Simulation summary

Na6MnSe4 (P63mc) / r2SCAN+rVV10 and HSE06 / C11 49.0 GPa / C12 27.2 GPa / C13 18.3 GPa / C33 41.1 GPa / C44 11.8 GPa
C$_{4}$H$_{4}$Li$_{2}$O$_{6}$ (Cc) / r2SCAN+rVV10 and r2SCAN / C11 97.9 GPa / C12 38.4 GPa / C13 19.5 GPa / C22 64.5 GPa / C23 15.9 GPa / C33 34.7 GPa
diaboleite (Pb$_{2}$CuO$_{4}$H$_{4}$Cl$_{2}$) / r2SCAN+rVV10 and HSE06 / C11 93.5 GPa / C12 26.5 GPa / C13 22.2 GPa / C33 53.8 GPa / C44 11.2 GPa / C66 18.1 GPa
Cu2BeSiTe4 (I-42m) / r2SCAN+rVV10 and r2SCAN / C11 88.9 GPa / C12 48.5 GPa / C13 48.3 GPa / C33 92.0 GPa / C44 41.9 GPa / C66 41.5 GPa
GaMnCaSrO$_{5}$ (C2) / r2SCAN+U and HSE06 / C11 204 GPa / C12 90.2 GPa / C13 102 GPa / C22 231 GPa / C23 76.4 GPa / C33 217 GPa
Ga$_{2}$CuAsSe$_{2}$ (Cmc2$_{1}$) / DFT (r2SCAN) / C11 112 GPa / C12 45.9 GPa / C13 32.0 GPa / C22 111 GPa / C23 32.6 GPa / C33 131 GPa
SrCaMgAsP (Cmc21) / r2SCAN+rVV10 and r2SCAN / C44 30.3 GPa / C55 41.3 GPa / C66 45.8 GPa
ZnRuSbO6 (P42nm) / r2SCAN and HSE06 / C11 234 GPa / C12 182 GPa / C13 147 GPa / C33 413 GPa / C44 89.7 GPa / C66 177 GPa
LiCdBO3 (P-6) / DFT (r2SCAN) / C11 191 GPa / C12 75.9 GPa / C13 57.2 GPa / C33 132 GPa / C44 11.1 GPa
BaCu2(TeO3)2Cl2 (P21) / r2SCAN and HSE06 / C11 93.2 GPa / C12 23.5 GPa / C13 26.0 GPa / C22 52.9 GPa / C23 41.7 GPa / C33 85.0 GPa
ordered Mg$_{0.2}$Hg$_{0.4}$Cd$_{0.4}$Se (I-4m2) / r2SCAN+rVV10 and r2SCAN / C11 77.2 GPa / C12 34.8 GPa / C13 48.0 GPa / C33 62.0 GPa / C44 21.1 GPa / C66 7.9 GPa
defect chalcopyrite Ga$_{2}$MnS$_{4}$ / r2SCAN and HSE06 / C16 -2.4 GPa